DFT results

A germanium vacancy neighboring a substitutional gallium atom (VGe–GaGe) in diamond-cubic Ge (at the measured lattice, charge -3, atom: Ge with 1 Ga at 2.42 Å and 3 Ge at 2.44 to 2.47 Å, 2.4 Å from the defect) was studied in PBEsol ΔSCF on r2SCAN geometries (remark: such values missed their lab check; one k-point can split like atoms by about 0.3 eV; less sure, as charge may have moved towards the hole), where its Ge 2p core-level shift relative to the perfect crystal equals -0.70 eV.
Within PBEsol ΔSCF on r2SCAN+rVV10 geometries, an O atom (bonded to 2 Si of the surface) of reacted RuO4 (split into ORu (on Ge and Si), 2 × O (on Ge and Si) and O (on Si)) on pristine Si0.5Ge0.5(100) with buckled dimers in a p(2×2) arrangement (coverage 0.82 × 10¹⁴ cm⁻²) (remark: its lab check passed, but had no case like this; one random arrangement of the alloy; other products may be lower) is found to have an O 1s core-level binding energy (CLBE, from the surface's pre-adsorption vacuum level, aligned to one measured peak) of 536.41 eV.
Within ωB97X-D3(BJ), the transition state of the gas-phase ligand exchange Sc(Me-amd)Cp2 + BH3 → ScHCp2 + BH2N(C(CH3)(NCH3))(CH3) (singlet path, step 2 of 2; Me-amd: N,N'-dimethylacetamidinate) is found to have an imaginary frequency magnitude of 300 cm^-1 and a Hirshfeld charge of the first reactant fragment of 0.21 e.
The band of the Mo-O stretch of O bonded to Mo (one mode per cell) at the reacting site after the step Si-H* + MoOCl4 → Si-MoOCl3* + HCl on H-terminated Si(100)-(2×1) (one H per dimer atom) (lateral cell size 1.2 nm²) was studied in PBEsol (remark: the product may have lower forms), where its average length of the stretching bonds equals 1.670 Å.
a bilayer of MoSiGeN4 (N-Si-N-Mo-N-Ge-N from the bottom) on WSi2N4 in AbBcBbA AbBcBbA stacking (stacking written from the bottom layer up, anion sites capitalized, lattice mismatch fully accommodated by strain) was studied in optB86b-vdW (remark: not checked against measurements), where its ΔE relative to AbBcBbA BcCaCcB stacking equals 61.65 meV per unit cell, its spacing of the atomic planes bounding the van der Waals gap equals 3.478 Å and its potential step (top vacuum minus bottom vacuum) equals -567.4 mV.
Within rev-vdW-DF2, the reaction Ru(hfac)2(CO)2* → Ru(hfac)2(CO)* + CO* on Ru(0001) precovered with 0.6 hfac per nm² (1.59 nm² cell, hfac: hexafluoroacetylacetonate) (remark: this method missed its lab check on clean surfaces' barriers; any barrier to entering the layer is left out) is found to have a saddle-point energy with respect to the gaseous reactant of -3.02 eV.
Within PBE0-D3(BJ) on r2SCAN+rVV10 geometries, the reaction Si-O + HBr → Si-Br + H-O of one molecule with one Si-O bond in amorphous SiO2 of ordinary density, built by bond switching (at one 1.6 Å bond picked as typical, with the attacked Si bonded to 4 O, and the leaving O to 2 Si at an angle of 155° to the bond) (remark: the glass is a bond-switching model) is found to have a computed band gap at Γ of the host cell before the molecule is added of 8.31 eV and a computed zone-centre energy gap of the cell before the neighbouring molecule reacts of 7.30 eV.
A fluorine interstitial defect neighboring a lithium substitutional on zinc (F_{i}–Li_{Zn}) in monoclinic InGaZnO4 in P2/m (cation-ordered structure, total magnetic moment 4 μB for q = +2 and 3 μB for q = +1) was studied in HISS (remark: the same atoms are lower as another defect; from an extrapolated curve; such values missed their lab check), where its lattice relaxation energy in charge state +2, starting from the relaxed structure of charge state +1 equals 1.23 eV and its Huang–Rhys factor for lattice relaxation after the charge-state change +1 → +2, evaluated in charge state +2 equals 44.
the W/o-Hf0.5Zr0.5O2/W stack in short circuit ((001)-oriented Pca2_1 film, (110)-oriented metal) (8 cation monolayers of ordered alloy strained +2% biaxially, misfit taken up by straining the bcc W, atomically abrupt interfaces, no domain walls, polarization referred to the cubic fluorite structure) was studied in RPBE on r2SCAN+rVV10 geometries (remark: not checked against measurements), where its out-of-plane internal field E_int in the film (positive if parallel to the polarization) equals 3.5 MV/cm.
C6H6 on the Mo/Si-terminated (110) surface of tetragonal MoSi2 was studied in rev-vdW-DF2 (remark: this method missed its lab check), where its binding energy to the surface (negative if bound) equals -0.77 eV and its formation energy w.r.t. CH4(g) + H2(g) equals 5.59 eV.
Within one-shot HSE06 on r2SCAN+rVV10 orbitals and geometries, a free-standing (011) slab of monoclinic (P21/c) Hf0.5Zr0.5O2 with 8 cation layers (layered Hf/Zr ordering, 1 adsorbed NH3 per face, 38 Å² surface cell) (remark: not checked against measurements; sensitive to the arrangement of H; the k-mesh can miss a band edge) is found to have an electron affinity χ referenced to the bulk CBM on the side with the higher vacuum level of 1.44 eV and an electron affinity from the bulk CBM at the surface with the lower vacuum level of 1.41 eV.
Within rev-vdW-DF2, an ordered monolayer of the sulfonic acid C8H18O3S (R-SO3H → RSO3* + H*, R = octyl, H* on a surface anion) on unfunctionalized AlN(10-10) (3.24 molecules/nm², 1 per cell) is found to have a number of gauche dihedrals in the tail chains of 0 per cell, an average number of bonds formed with the substrate of 2 per molecule and a mean O_ads–Al_surf bond length of 1.89 Å.
an O vacancy with added 2 H near the interface of Al2O3 on 4H-SiC(0001) (0.8 Å into the amorphous Al2O3 from interface 1, the Si face, (0001), of 4H-SiC against Al2O3) was studied in HSE06 (remark: one site in one model; this method missed its lab check), where its +2/0 trap level above the valence band edge of 4H-SiC equals 1.85 eV.
Within rev-vdW-DF2, SiH2CH3 on CO-precovered (5.7 nm⁻²) Ni-terminated δ-Ni2Si(100), b<a<c (simulation cell of 1.05 nm² in the surface plane) (remark: the layer rearranges into a higher form than its reference, and a lower one may exist) is found to have a shortest Si–Ni bond length between adsorbate and surface of 2.30 Å, a shortest H–Ni bond length between adsorbate and surface of 1.61 Å, a longest C-H bond length in the adsorbate of 1.10 Å, a C-Si bond length of the adsorbed species of 1.87 Å and a longest Si-H bond length in the adsorbate of 1.69 Å.
The band of the skeletal bend at C bonded to three C and Ru (the 2nd highest in wavenumber of 3 such; 2 modes per cell) at the reacting site after the step Ru(dmbd)(CO)3 → Ru(dmbd)(CO)2* + CO* (dmbd = 2,3-dimethylbutadiene) on bare W(110) (1.1 nm² cell) was studied in r2SCAN+rVV10 (remark: such values missed their lab check in r2SCAN+rVV10; the product may have lower forms), where its mean harmonic wavenumber weighted by IR intensity equals 490 cm^-1 and its ν̃_harm with H replaced by ²H equals 430 cm^-1.
Within r2SCAN+rVV10//rev-vdW-DF2, the reaction Ti(CH3)Cl3* → TiCl3* + CH3* on Si-terminated C54-TiSi2(111) precovered with 10.3 Cl per nm² (1.36 nm² cell) (remark: the same calculation in rev-vdW-DF2 missed its lab check on clean surfaces' barriers; the layer has a lower arrangement that the search missed; the surface itself rearranges; counts from the reactant's rearranged layer; may include a further rebuilding of the surface; it binds differently on the clean surface) is found to have a transition-state destabilisation relative to the clean surface, both energies referenced to the gas (positive = less stable) of 1.66 eV.